Q: What does B3LYP-D4/C-PCM with 12 explicit outer waters give for [Mn(NH<sub>3</sub>)<sub>2</sub>(OH)(H<sub>2</sub>O)<sub>3</sub>]+ in aqueous media (octahedral structure, 2S + 1 = 6)?
A: The avg. d(Mn–NH3) is 2.259 angstrom, the average Mn–OH bond length is 2.137 angstrom, the mean Mn–O(water) bond distance is 2.305 angstrom, the hydrogen-bond number N<sub>HB</sub> (donor: solute, acceptor: outer waters) is 7 and the number of HOH···solute hydrogen bonds from the outer waters is 4.

Q: What does B3LYP-D4/C-PCM with 12 explicit outer waters give for the triply charged cation [Mn(NH<sub>3</sub>)<sub>3</sub>(H<sub>2</sub>O)<sub>3</sub>]³⁺ in water (quintet complex with an octahedral structure)?
A: The avg. d(Mn–NH3) is 2.034 angstrom, the mean Mn–O(water) bond distance is 2.163 angstrom, the hydrogen-bond number N<sub>HB</sub> (donor: solute, acceptor: outer waters) is 12 and the number of HOH···solute hydrogen bonds from the outer waters is 2.

Task: estimate the B3LYP-D4/C-PCM with 12 explicit outer waters result for [Mn(NH<sub>3</sub>)<sub>4</sub>(H<sub>2</sub>O)<sub>2</sub>]2+ (solvent: water) (octahedral structure, 2S + 1 = 6).
Answer: avg. d(Mn–NH3) 2.270 angstrom, mean Mn–O(water) bond distance 2.305 angstrom, hydrogen-bond number N<sub>HB</sub> (donor: solute, acceptor: outer waters) 6 and number of HOH···solute hydrogen bonds from the outer waters 1